Simulation summary

At the MACE-MPA-0 (machine-learned potential) level, YMn2B2 (I4/mmm, #139) shows a bulk modulus of 99 GPa. According to GGA-PBEsol, CuCrO4 (Cmcm, #63) (+0.8% uniaxial strain along [100]) has a spin polarization near the Fermi level of -49.82 %, a largest atomic spin magnetic moment of 0.574 μ_B, an energy difference ΔE with respect to the unstrained lattice of 0.315 meV per atom and a σ (uniaxial, tension positive) of 1.128 GPa. According to HSE, chalcopyrite CuGaTe2 (I-42d, #122) has a computed band gap of 1.31 eV. Experimentally, it has a band gap of 1.24 eV (chalcopyrite, direct). According to r2SCAN+D3(BJ), C6Br4S4 (P21/c, #14) has a mean atomic volume of 21.8 Å³/atom.